Pt4Sn (I4/m)
functional: DFT (r2SCAN)
avg. Bader vol. (Pt): 16.8 Å^3
avg. Bader vol. (Sn): 13.6 Å^3

ordered Cs0.5Rb0.5S (Pnma)
functional: r²SCAN+rVV10
b-axis hole effective mass: 1.5 m₀
hole effective mass along the c axis: 5.3 m₀
hole effective mass along a: 12 m₀

Cs2PtH4F10 (P21/c)
functional: DFT (r2SCAN)
number of 2p electrons per fluorine atom in filled states: 5.6
occupied F 2p band centre relative to the VBM: -3.31 eV

Sc4In3Sn (Pmm2)
functional: DFT (r2SCAN)
Drude plasma energy ħΩ_p: 3.09 eV
rms Fermi velocity ⟨v_F²⟩^(1/2): 3.23 ×10⁵ m/s
ρλ: 17.5 ×10⁻¹⁶ Ω m²
ω_p,min: 2.47 eV
Drude plasma energy (maximum over directions): 3.84 eV
resistivity–mean free path product along the best axis: 10.9 ×10⁻¹⁶ Ω m²

K3AuS2 (R-3c)
functional: r²SCAN+rVV10
avg. Bader vol. (K): 23.0 Å^3
avg. Bader vol. (Au): 36.0 Å^3
avg. Bader vol. (S): 39.1 Å^3

Ba6Ca2RuIr3O18 (Cm)
functional: DFT (r2SCAN)
PDOS(E_F) of barium 5d orbitals per eV per atom of Ba: 0.045
PDOS(E_F) of calcium 3d orbitals per eV per atom of Ca: 0.019
PDOS(E_F) of ruthenium 4d orbitals per eV per atom of Ru: 0.091
PDOS(E_F) of iridium 5d orbitals per eV per atom of Ir: 1.03
PDOS(E_F) of oxygen 2p orbitals per eV per atom of O: 0.17

LaCu2AlSn (P4/nmm)
functional: DFT (r2SCAN)
mean Bader charge on lanthanum atoms: 1.48 e
mean Bader charge on copper atoms: -1.02 e
mean Bader charge on aluminum atoms: 0.97 e
mean Bader charge on tin atoms: -0.41 e

Tl3US4 (Cmmm)
functional: r²SCAN+rVV10 shifted to the HSE06 gap
n_∞: 2.87
optical permittivity ε_opt: 8.22
real part of the complex refractive index at 589 nm: 3.15
birefringence in the long-wavelength limit: 0.172
birefringence Δn at 589 nm: 0.215
direct absorption onset at α = 1 μm⁻¹: 1.07 eV

PtCu3 (Pm-3m)
functional: DFT (r2SCAN)
C_abs/V of a small sphere in water (400–700 nm): 18 μm²/μm³
C_abs/V of a small sphere in water (700–1350 nm): 4.5 μm²/μm³

SrBiPaO2 (I4mm)
functional: hybrid DFT (HSE06)
calculated min. direct gap: 0.54 eV
calculated band gap with SOC: 0.17 eV
calculated minimum direct band gap with spin-orbit coupling: 0.21 eV

KTl2UCl8 (P2/m)
functional: r²SCAN+rVV10
volume magnetization μ_0M: 0.030 T

Bi2SbSe3 (P-3m1)
functional: r²SCAN+rVV10
Drude plasma energy ħΩ_p: 0.64 eV
rms Fermi velocity ⟨v_F²⟩^(1/2): 3.10 ×10⁵ m/s
ρλ: 429 ×10⁻¹⁶ Ω m²
ω_p,min: 0.21 eV
Drude plasma energy (maximum over directions): 0.77 eV
resistivity–mean free path product along the best axis: 299 ×10⁻¹⁶ Ω m²

K2CoCl4 (P21/c)
functional: r²SCAN+U+rVV10
shear modulus G: 8.2 GPa
E-modulus: 21.6 GPa
Poisson's ratio σ: 0.31
density: 2.42 g/cc
bulk modulus −V(∂P/∂V): 18.5 GPa
universal anisotropy: 0.47

Y3Zn2In4 (C2/m)
functional: DFT (r2SCAN)
unscreened intraband plasma energy: 4.10 eV
lowest of the three principal unscreened plasma energies: 3.75 eV
lowest bulk plasmon energy: 12.83 eV
absorptance averaged over the solar spectrum in the opaque limit: 45 %
daylight transmission at 10 nm thickness: 23 %
bandwidth of hyperbolic dispersion: 0.00 eV

Ni2Se3 (R-3c)
functional: DFT (r2SCAN)
number of 3d electrons per nickel atom in filled states: 8.7
barycentre of the filled part of the Ni 3d band referenced to the Fermi energy: -2.45 eV
number of 4p electrons per selenium atom in filled states: 4.4
barycentre of the filled part of the Se 4p band referenced to the Fermi energy: -3.87 eV

Ba2SrCaPt (P4/mmm)
functional: DFT (r2SCAN)
C_abs/V of a small sphere in water (400–700 nm): 45 μm²/μm³
C_abs/V of a small sphere in water (700–1350 nm): 7.7 μm²/μm³

FrK2Ag3As2 (R-3m)
functional: r²SCAN+rVV10
number of 4p electrons per arsenic atom in filled states: 4.4
occupied As 4p band centre relative to the VBM: -1.43 eV

Ti6IrN (P-1)
functional: DFT (r2SCAN)
number of 3d electrons per titanium atom in filled states: 2.9
barycentre of the filled part of the Ti 3d band referenced to the Fermi energy: -1.67 eV
number of 5d electrons per iridium atom in filled states: 7.9
barycentre of the filled part of the Ir 5d band referenced to the Fermi energy: -3.61 eV
number of 2p electrons per nitrogen atom in filled states: 4.2
barycentre of the filled part of the N 2p band referenced to the Fermi energy: -5.31 eV

ordered ScHf0.5Zr0.5 (Pmm2)
functional: DFT (r2SCAN)
ε″ (interband, 0.5 eV): 78
ε″ (interband, 0.75 eV): 61
ε″ (interband, 1 eV): 43
ε″ (interband, 1.25 eV): 33
ε″ (interband, 1.5 eV): 24
ε″ (interband, 2 eV): 15

AuIrF6 (P-1)
functional: DFT (r2SCAN)
magnetic moment: 0.2 Bohr magnetons per atom

Ag3OF2 (C2/m)
functional: DFT (r2SCAN)
avg. Bader vol. (Ag): 16.7 Å^3
avg. Bader vol. (O): 11.0 Å^3
avg. Bader vol. (F): 11.8 Å^3

Mn2O(BO3) (P2_1/c)
functional: hybrid DFT (HSE06)
calculated min. direct gap: 2.51 eV

Sr2Au6ZnSn (C2/m)
functional: DFT (r2SCAN)
principal component of the electric field gradient at the strontium site: 0.84 ×10²¹ V/m²
quadrupole asymmetry parameter for strontium: 0.49
Sr quadrupolar coupling constant C_Q (absolute value): 6.16 MHz
highest-frequency Sr NQR line: 1.01 MHz
principal component of the electric field gradient at the zinc site: -6.16 ×10²¹ V/m²
quadrupole asymmetry parameter for zinc: 0.33

Tl3BiSb2Te6 (C2/m)
functional: r²SCAN+rVV10
energy above hull (E_hull): 1 meV/atom
crystal binding energy relative to isolated atoms: 2.80 eV atom⁻¹
density: 7.51 g/cc
formation energy with SOC: -0.229 eV atom⁻¹

K3CuCl5 (I422)
functional: r²SCAN+U+rVV10
depth of the opposite-spin VBM below the overall VBM: 0.03 eV
conduction band edge splitting ΔE_c between spin channels: 4.13 eV

Mg8Pt2Ag (C2/m)
functional: DFT (r2SCAN)
reflectance at 450 nm: 79 %
reflectance at 550 nm: 78 %
reflectance at 633 nm: 79 %
reflectance at 650 nm: 79 %

Nd3NiGaS7 (P6_3)
functional: DFT (r2SCAN)
MFA critical temperature neglecting the 4f magnetic moments: 98 K
paramagnetic Curie temperature θ_p with 4f moments omitted: -98 K
magnon bandwidth: 25 meV
maximum magnon velocity: 12 km/s

Ba2Mg15Al2 (R-3m)
functional: DFT (r2SCAN)
L* value: 91
color coordinate a*: 0.00
CIELAB yellow-blue coordinate b*: 0.00
C*_ab: 0.00

LaYPTe (R3m)
functional: r²SCAN+rVV10
L* value: 59
color coordinate a*: 5
CIELAB yellow-blue coordinate b*: -3
C*_ab: 6

Cs5CuP2 (P63/mmc)
functional: r²SCAN+rVV10
energy above hull (E_hull): 0.0 meV/atom
crystal binding energy relative to isolated atoms: 2.28 eV atom⁻¹
density: 4.28 g/cc

ordered Ba0.75Ca0.25 (Immm)
functional: DFT (r2SCAN)
magnetic moment: 0.0 Bohr magnetons per atom

Ag3PdF8 (R-3m)
functional: DFT (r2SCAN)
unscreened intraband plasma energy: 1.28 eV
lowest of the three principal unscreened plasma energies: 1.13 eV
lowest bulk plasmon energy: 0.68 eV
width of the transparent window on the high-energy side of the plasmon: 0.25 eV
absorptance averaged over the solar spectrum in the opaque limit: 80 %
daylight transmission at 10 nm thickness: 71 %